We ran r²SCAN+D3(BJ) on Hf₂Ti₂SnS₁₀ (No. 12) (pressure: 2 GPa) and found that its d_max from Sn to its first coordination shell is 2.573 Å and its volume change is -4.926 %.
We ran r2SCAN on ordered Cu₂Sn₀.₅Ge₀.₅Te₃ (No. 8) ([010] axis strained uniaxially by -0.5%) and found that its d_max from Sn to its first coordination shell is 2.860 Å and its mean transverse normal strain is 0.135 %.
We ran HSE06 on Sn4Ge4SeSTe6 (Pm) (-1% biaxial strain in the (001) plane) and found that its d_max from Sn to its first coordination shell is 3.420 Å and its relative change in the (001) interplanar spacing is 1.331 %.
When SrSn₃Ti₄O₁₂ (No. 38) (pressure: 8 GPa) is calculated with r2SCAN, the d_max from Sn to its first coordination shell is 2.405 Å and the volume change is -10.86 %.
When NiAuSn₈ (No. 21) (-3% biaxial strain parallel to (001)) is calculated with r2SCAN, the d_max from Sn to its first coordination shell is 3.307 Å and the relative change in the (001) interplanar spacing is 1.698 %.
When SnS (P21/m) (+2% biaxial strain in the (001) plane) is calculated with r²SCAN+rVV10, the d_max from Sn to its first coordination shell is 3.345 Å and the relative change in the (001) interplanar spacing is -1.203 %.
We ran r2SCAN on Ni₂AgSn (No. 40) (pressure: 2 GPa) and found that its d_max from Sn to its first coordination shell is 2.860 Å and its volume change is -1.338 %.
When Cu₅AuSn₂ (No. 38) (-0.75% biaxial strain parallel to (001)) is calculated with r2SCAN, the d_max from Sn to its first coordination shell is 3.021 Å and the relative change in the (001) interplanar spacing is 1.091 %.
When SnZnO2 (P21/m) (at 10 GPa) is calculated with r²SCAN+D3(BJ), the d_max from Sn to its first coordination shell is 2.220 Å and the volume change is -11.83 %.
When ordered Sn₀.₅Si₀.₅C₃ (No. 38) ([010] axis strained uniaxially by -1%) is calculated with r²SCAN+rVV10, the d_max from Sn to its first coordination shell is 2.213 Å and the mean transverse normal strain is 0.282 %.
We ran r2SCAN on ordered Rh₅Sn₀.₅Ge₂.₅ (No. 6) (-1.5% biaxial strain parallel to (001)) and found that its d_max from Sn to its first coordination shell is 3.144 Å and its relative change in the (001) interplanar spacing is 2.042 %.
We ran PBEsol on Sn₇S₂Se₂Te₃ (No. 12) ([100] axis strained uniaxially by +3%) and found that its d_max from Sn to its first coordination shell is 3.386 Å and its mean transverse normal strain is -0.457 %.
We ran HSE06 on ordered ZnSn₀.₇₅Si₀.₂₅P₂ (No. 5) (-1.2% biaxial strain parallel to (001)) and found that its d_max from Sn to its first coordination shell is 2.510 Å and its relative change in the (001) interplanar spacing is 0.733 %.
When HfSn₃S₄Se₂Te₂ (No. 8) (-2.4% biaxial strain parallel to (001)) is calculated with r²SCAN+D3(BJ), the d_max from Sn to its first coordination shell is 2.894 Å and the relative change in the (001) interplanar spacing is 1.312 %.
When Ni₃Au₃Sn₂ (No. 6) (+0.8% biaxial strain parallel to (001)) is calculated with r2SCAN, the d_max from Sn to its first coordination shell is 3.184 Å and the relative change in the (001) interplanar spacing is -1.295 %.
We ran r²SCAN+rVV10 on TiSnPtTe₆ (No. 8) (-3.6% biaxial strain parallel to (010)) and found that its d_max from Sn to its first coordination shell is 2.914 Å and its relative change in the (010) interplanar spacing is 1.809 %.
We ran HSE06 on Sr3SnTe4 (Pmm2) (-1% uniaxial strain along [001]) and found that its d_max from Sn to its first coordination shell is 3.559 Å and its mean transverse normal strain is 0.246 %.
We ran HSE06 on Sn₃Pb₃S₂Te₄ (No. 6) ([100] axis strained uniaxially by -1%) and found that its d_max from Sn to its first coordination shell is 3.517 Å.
We ran r2SCAN on Hf₂SnO (No. 43) (pressure: 6 GPa) and found that its d_max from Sn to its first coordination shell is 3.284 Å and its volume change is -4.009 %.
When ordered SnS₀.₂₅Se₀.₂₅Te₀.₅ (No. 65) (pressure: 1 GPa) is calculated with r2SCAN, the d_max from Sn to its first coordination shell is 3.165 Å and the volume change is -1.969 %.
When Pb2Cd2SnSe5 (P-1) (at 1 GPa) is calculated with r2SCAN, the d_max from Sn to its first coordination shell is 3.079 Å and the volume change is -1.681 %.
When VSn₂PtS₈ (No. 10) ([100] axis strained uniaxially by -3.6%) is calculated with rev-vdW-DF2, the d_max from Sn to its first coordination shell is 2.563 Å and the mean transverse normal strain is 1.351 %.